| compound | case | functional | remark | result |
|---|---|---|---|---|
| interstitial B at the metastable form of the coincidence interface of Si-terminated NiSi2(111) with O-terminated α-quartz SiO2(0001) | one solute atom per 0.88 nm², matched at 7:4 surface cells, rotated by 19.1°, SiO2 strained by 2.4% and 2.4% | DFT (r2SCAN) | not checked against measurements; an idealized interface, with no sites tried inside the SiO2; the partner has distorted; the clean interface may be only metastable | ground-state-site segregation energy from an interstitial site in bulk NiSi₂ (negative if energetically favourable) -3.41 eV |
| interstitial N at the coincidence interface of Si-terminated NiSi2(111) with Ti-terminated TiN(111) | one solute atom per 0.88 nm², matched at 7:12 surface cells, rotated by 10.9°, TiN strained by -2.8% and -2.8% | DFT (r2SCAN) | not checked against measurements; an idealized interface, with no sites tried inside the TiN | ground-state-site segregation energy from an interstitial site in bulk NiSi₂ (negative if energetically favourable) -2.28 eV |
| interstitial B solute at the [001] Σ5 (210) symmetric tilt grain boundary in C1 NiSi₂ | most stable interstitial site, one solute atom per 1.30 nm² | DFT (r2SCAN) | not checked against measurements | segregation energy, E_seg, with the solute at an interstitial site in bulk NiSi₂ as reference (negative for attraction) -3.67 eV |